the third transition state in the aqueous cleavage of the Si-Ge bond of SiH(OH)2-GeH3 (a cluster model of SiGe) by OH⁻, 3 further explicit waters, etchant at 1 mol/L, associative path; at this point: H transfer by ωB97M-V/SMD//B3LYP-D4 => intrinsic atomic orbital partial charge on the central silicon atom 1.65 e, net atomic charge of the leaving Ge from IAO population analysis -0.10 e
the second intermediate in the aqueous cleavage of the Si-H bond of Si(SiH3)(OH)2-H (a cluster model of silicon) by OH⁻, 3 further explicit waters, etchant at 1 mol/L, associative path; at this point: with the bond broken and a new group on the center by ωB97M-V/SMD//B3LYP-D4 => intrinsic atomic orbital partial charge on the central silicon atom 1.53 e, net atomic charge of the leaving H from IAO population analysis -0.53 e
third intermediate in the aqueous cleavage of the Si-Si bond of Si(OH)3-SiH3 (a cluster model of silicon) by HF2⁻ with NH4⁺, 3 further explicit waters, etchant at 1 mol/L, its parts already together, associative path; at this point: with the bond broken and a new group on the center by ωB97M-V/SMD//B3LYP-D4 => intrinsic atomic orbital partial charge on the central silicon atom 1.96 e, net atomic charge of the leaving Si from IAO population analysis -0.26 e
third transition state in the aqueous cleavage of the Si-Si bond of Si(SiH3)(OH)2-SiH3 (a cluster model of silicon) by water (helped by F⁻), 3 further explicit waters, etchant at 1 mol/L, associative path; at this point: 2 H transfers by ωB97M-V/SMD//B3LYP-D4 => intrinsic atomic orbital partial charge on the central silicon atom 1.53 e, net atomic charge of the leaving Si from IAO population analysis -0.07 e
the third intermediate in the aqueous cleavage of the Si-Ge bond of Si(GeH3)2(OH)-GeH3 (a cluster model of SiGe) by HF2⁻, 3 further explicit waters, etchant at 1 mol/L, associative path; at this point: with the bond broken and a new group on the center by ωB97M-V/SMD//B3LYP-D4 => intrinsic atomic orbital partial charge on the central silicon atom 1.18 e, net atomic charge of the leaving Ge from IAO population analysis -0.35 e, Wiberg bond order of the new Si–F bond 0.59
the second transition state in the aqueous cleavage of the Si-Si bond of Si(GeH3)(SiH3)(OH)-SiH3 (a cluster model of SiGe) by water, 3 further explicit waters, in pure water, direct path with no adduct; at this point: H transfer by ωB97M-V/SMD//B3LYP-D4 => intrinsic atomic orbital partial charge on the central silicon atom 1.10 e, net atomic charge of the leaving Si from IAO population analysis -0.06 e
second intermediate in the aqueous cleavage of the Si-Si bond of SiH(OH)-SiH2 in the ring SiH(OH)(SiH2)3 (a cluster model of amorphous silicon) by HF, 3 further explicit waters, etchant at 1 mol/L, associative path; at this point: with the bond broken and a new group on the center by ωB97M-V/SMD//B3LYP-D4 => intrinsic atomic orbital partial charge on the central silicon atom 1.25 e, net atomic charge of the leaving Si from IAO population analysis -0.30 e, Wiberg bond order of the new Si–F bond 0.58
second intermediate in the aqueous cleavage of the Si-Ge bond of Si(GeH3)2F-GeH3 (a cluster model of SiGe) by water, 3 further explicit waters, in pure water, associative path; at this point: with the bond broken and a new group on the center by ωB97M-V/SMD//B3LYP-D4 => intrinsic atomic orbital partial charge on the central silicon atom 1.17 e, net atomic charge of the leaving Ge from IAO population analysis -0.32 e, Wiberg bond order of the new Si–O bond 0.78
3rd TS for Si-Sn cleavage with OH⁻(aq) as the etching species and the SiH2(OH)-SnH3 cluster standing in for SiGeSn, 3 further explicit waters, etchant at 1 mol/L, associative path; at this point: H transfer by ωB97M-V/SMD//B3LYP-D4 => intrinsic atomic orbital partial charge on the central silicon atom 1.34 e, net atomic charge of the leaving Sn from IAO population analysis 0.23 e
second intermediate in the aqueous cleavage of the Si-Ge bond of Si(GeH3)(OH)2-GeH3 (a cluster model of SiGe) by two HF, 3 further explicit waters, etchant at 1 mol/L, its parts already together, associative path; at this point: with the bond broken and a new group on the center by ωB97M-V/SMD//B3LYP-D4 => intrinsic atomic orbital partial charge on the central silicon atom 1.61 e, net atomic charge of the leaving Ge from IAO population analysis -0.33 e, Wiberg bond order of the new Si–F bond 0.62
the intermediate in the aqueous cleavage of the Si-Si bond of Si(BH3⁻)(SiH3)(OH)-SiH3 (a cluster model of silicon with boron) by HF, 3 further explicit waters, etchant at 1 mol/L, direct path with no adduct; at this point: with the bond broken and a new group on the center by ωB97M-V/SMD//B3LYP-D4 => intrinsic atomic orbital partial charge on the central silicon atom 1.23 e, net atomic charge of the leaving Si from IAO population analysis -0.24 e, Wiberg bond order of the new Si–F bond 0.57
3rd TS for Si-Ge cleavage with OH⁻(aq) as the etching species and the SiH(GeH3)2-GeH3 cluster standing in for SiGe, 3 further explicit waters, etchant at 1 mol/L, associative path; at this point: H transfer by ωB97M-V/SMD//B3LYP-D4 => intrinsic atomic orbital partial charge on the central silicon atom 0.76 e, net atomic charge of the leaving Ge from IAO population analysis -0.11 e
third intermediate in the aqueous cleavage of the Si-Si bond of SiH2(SiH3)-SiH3 (a cluster model of silicon) by water (helped by ethylenediamine), 3 further explicit waters, etchant at 1 mol/L, associative path; at this point: with the bond broken and a new group on the center by ωB97M-V/SMD//B3LYP-D4 => intrinsic atomic orbital partial charge on the central silicon atom 0.87 e, net atomic charge of the leaving Si from IAO population analysis -0.32 e, Wiberg bond order of the new Si–O bond 0.88
the third transition state in the aqueous cleavage of the Si-Ge bond of SiHF2-GeH3 (a cluster model of SiGe) by HF, 3 further explicit waters, etchant at 1 mol/L, associative path; at this point: 2 H transfers by ωB97M-V/SMD//B3LYP-D4 => intrinsic atomic orbital partial charge on the central silicon atom 1.85 e, net atomic charge of the leaving Ge from IAO population analysis -0.35 e
third transition state in the aqueous cleavage of the Si-H bond of SiH(SiH3)2-H (a cluster model of silicon) by OH⁻, 4 further explicit waters, etchant at 1 mol/L, associative path; at this point: H transfer by ωB97M-V/SMD//B3LYP-D4 => intrinsic atomic orbital partial charge on the central silicon atom 0.69 e, net atomic charge of the leaving H from IAO population analysis -0.44 e
the third intermediate in the aqueous cleavage of the Si-H bond of Si(NH2)3-H (a cluster model of hydrogen-rich nitride or polysilazane) by water, 3 further explicit waters, in pure water, associative path; at this point: with the bond broken and a new group on the center by ωB97M-V/SMD//B3LYP-D4 => intrinsic atomic orbital partial charge on the central silicon atom 1.79 e, net atomic charge of the leaving H from IAO population analysis -0.58 e